According to PBE+D3(BJ), a sheet of SnSiCS (two layers, turned 180°, Sn over Sn) (remark: doubtful) has a work function of 3.62 eV.
According to LDA, silver yttrium indium telluride (Ag2YInTe4) (P222_1, orthorhombic) (superlattice with 2/2 periodicity) has a formation energy of -0.43 eV per atom.
According to MS2, the In-Sn compound InSn (P3m1, trigonal) (superlattice with 2/2 periodicity) has a density of states within about 0.4 eV of the Fermi level of 0.503 states/eV per atom.
According to r2SCAN, the Sr-Pd-Pt compound SrPdPt (P-4m2, tetragonal) (superlattice with 2/2 periodicity) has a density of states within about 0.4 eV of the Fermi level of 0.480 states/eV per atom.